Compound  Space group  System  Theory  Remark  Result
distrontium cuprate (Sr$_2$CuO$_3$)  Immm  -  SCAN  -  density of states within about 0.2 eV of the Fermi level 0.111 states/eV per atom
TiSTe  P3m1  sheet, 1 layer  rVV10  doubtful  density of states within about 0.2 eV of the Fermi level 0.394 states/eV per atom
MoReS$_4$  Cm  2D sheet, 1 ML  GGA-PBEsol  -  density of states within about 0.2 eV of the Fermi level 0.501 states/eV per atom
L11 CuNi(11$\bar{2}$0) surface  -  7.4-Å-thick slab  GGA-PBEsol  -  density of states within about 0.2 eV of the Fermi level 1.220 states/eV per atom
Co$_2$FePt(110) surface  Pmmm  8.4-Å-thick slab  GGA-PBE  -  density of states within about 0.2 eV of the Fermi level 0.945 states/eV per atom; spin polarisation near the Fermi level -60.08 %; largest spin moment on one atom 2.859 μB
W2MoSi6  C2/m  (100) surface, 17.6 Å film  rev-vdW-DF2  -  density of states within about 0.2 eV of the Fermi level 0.233 states/eV per atom
CuO  P42/mmc  -  PW91  -  density of states within about 0.2 eV of the Fermi level 0.564 states/eV per atom; mean Fermi velocity 2.918 10⁵ m/s
hcp lanthanum(10$\bar{1}$0) surface  P6$_3$/mmc  6.3-Å-thick slab  GGA-PBEsol  -  density of states within about 0.2 eV of the Fermi level 2.021 states/eV per atom
CGe$_7$(010) surface  Cm  9.5-Å-thick slab  PBE+D3  -  density of states within about 0.2 eV of the Fermi level 0.243 states/eV per atom
orthorhombic Ag$_3$Sn  -  -  PBE+D3  -  density of states within about 0.2 eV of the Fermi level 0.287 states/eV per atom
LaPd2Sb2  P4/nmm  (100) surface, 9.4 Å film  r²SCAN  doubtful: the average over energy may be far from the value at the Fermi level itself, and can even change the other way  density of states within about 0.2 eV of the Fermi level 0.486 states/eV per atom
Li$_2$Mg(100) surface  Cmcm  9.8-Å-thick slab  r²SCAN+D3(BJ)  -  density of states within about 0.2 eV of the Fermi level 0.506 states/eV per atom
AuCu$_2$Ni$_6$Sn$_3$(10$\bar{1}$0) surface  P$\bar{3}$m1  3.6-Å-thick slab  GGA-PBE  -  density of states within about 0.2 eV of the Fermi level 0.626 states/eV per atom
B$_2$CoFe(100) surface  I$\bar{4}$m2  5.8-Å-thick slab  GGA-PBEsol  -  density of states within about 0.2 eV of the Fermi level 0.699 states/eV per atom; spin polarisation near the Fermi level -46.59 %; largest spin moment on one atom 1.841 μB
BeZrB  P-6m2  -  r²SCAN  -  density of states within about 0.2 eV of the Fermi level 0.344 states/eV per atom; mean Fermi velocity 6.409 10⁵ m/s
HfTiSi2  P21/m  (110) surface, 12.0 Å film  GGA-PBE  -  density of states within about 0.2 eV of the Fermi level 0.645 states/eV per atom